DFT results

r2SCAN run on Nb3Ru (space group #123) finished: net moment = 0.00 μB/atom
r2SCAN run on Li6Sr3Ta2O11 (space group Pmma) finished: net moment = 0.00 μB/atom
r2SCAN run on Ba2Pt2H (space group Pmmn) finished: net moment = 0.00 μB/atom
r2SCAN run on Sr2OI2 (space group #72) finished: net moment = 0.00 μB/atom
r2SCAN+rVV10 run on Li2PbZnO4 (space group #82) finished: net moment = 0.00 μB/atom
r2SCAN run on UO2Cl2 (uranyl chloride) (space group #62) finished: net moment = 0.00 μB/atom
LDA run on Li2SO4 (lithium sulfate) (space group #122) finished: net moment = 0.00 μB/atom
PBEsol run on dolomite-type CaSn(BO3)2 finished: net moment = 0.00 μB/atom
PBE run on AcIr (space group #63) finished: net moment = 0.00 μB/atom
r2SCAN+rVV10 run on BeB2C2 (space group #59) finished: net moment = 0.00 μB/atom
r2SCAN run on cubic hafnium(IV) nitride (space group #220) finished: net moment = 0.00 μB/atom
r2SCAN run on TbRhTl (space group P-62m) (remark: 4f moments left out) finished: net moment = 0.00 μB/atom